DFT results

r2SCAN run on La₄RhGe₃ in Pmm2 finished: La 5d orbital occupancy per atom = 2.1, normalized first moment of the occupied La 5d projected density of states about EF = -1.94 eV, La 4f orbital occupancy per atom = 0.2, normalized first moment of the occupied La 4f projected density of states about EF = -1.61 eV, Rh 4d orbital occupancy per atom = 8.3, normalized first moment of the occupied Rh 4d projected density of states about EF = -2.59 eV
r2SCAN run on TbCd in Pm3̄m finished: ε″ (interband, 3 eV) = 11, ε″ (interband, 5 eV) = 3.8
r2SCAN run on CaAu₆Si₂ in P4/mmm finished: average QTAIM charge of Ca = 1.47 e, average QTAIM charge of Au = -0.43 e, average QTAIM charge of Si = 0.56 e
r2SCAN run on La2Au3Al in Fmmm finished: mean La Bader volume = 22.0 Å³, mean Au Bader volume = 29.1 Å³, mean Al Bader volume = 13.4 Å³
r2SCAN+U run on CeMnO(AsO₄) in C2/c finished: electron effective mass at 3° from the c axis = 0.52 m0, electron effective mass along the b axis = 0.56 m0, mn* at 3° to the bc-plane normal = 0.61 m0
r2SCAN+rVV10 run on C₄H₁₀N₈O₈ in P2₁/c finished: nearest-neighbour bond length d(H–N) = 1.02 Å, nearest-neighbour bond length d(C–H) = 1.09 Å, nearest-neighbour bond length d(O–N) = 1.23 Å
r2SCAN+rVV10 run on C₉H₁₄EuN₃O₁₀S₃ in P1̄ finished: magnetization = 0.17 T
r2SCAN run on RbKSi₂O₅ in P2₁/c finished: zz component of the Rb electric-field-gradient tensor in its principal axis system = -3.17 ×10²¹ V/m², asymmetry parameter η of the Rb EFG tensor = 0.90, Rb quadrupolar coupling constant CQ (absolute value) = 10.2 MHz, highest NQR transition frequency for Rb = 5.75 MHz, zz component of the K electric-field-gradient tensor in its principal axis system = 2.57 ×10²¹ V/m², asymmetry parameter η of the K EFG tensor = 0.16
r2SCAN+U run on Ag₂NpO₄ in C2/m finished: magnetic moment = 0.00 μB per atom
r2SCAN run on La2Pd4Au2Ge in I4/mmm finished: average QTAIM charge of La = 1.68 e, average QTAIM charge of Pd = -0.53 e, average QTAIM charge of Au = -0.78 e, average QTAIM charge of Ge = 0.33 e
r2SCAN run on Ti₈MoSb₂ in Immm finished: electronic density of states N(EF) with SO coupling = 0.63 per eV per atom
r2SCAN+U run on potassium lead hexanitronickelate(II) in Fm3̄ finished: formation energy per atom = -0.78 eV atom⁻¹
r2SCAN run on La₂In in Cmcm finished: La 5d orbital occupancy per atom = 2.3, normalized first moment of the occupied La 5d projected density of states about EF = -1.21 eV, La 4f orbital occupancy per atom = 0.1, normalized first moment of the occupied La 4f projected density of states about EF = -0.74 eV, In 5s orbital occupancy per atom = 1.2, normalized first moment of the occupied In 5s projected density of states about EF = -5.27 eV
r2SCAN run on Sr₂Cu₂Ga in Immm finished: nearest-neighbour bond length d(Cu–Ga) = 2.51 Å, nearest-neighbour bond length d(Sr–Cu) = 3.24 Å
r2SCAN+rVV10 run on monoclinic germanium monoarsenide finished: elastic constant C46 = 15.6 GPa
r2SCAN+U run on CrVF₅ in C2/c finished: elastic constant C44 = 6.3 GPa, elastic constant C55 = 74.3 GPa, elastic constant C66 = 16.1 GPa, elastic constant C15 = 79.1 GPa, elastic constant C25 = -31.1 GPa, elastic constant C35 = -17.3 GPa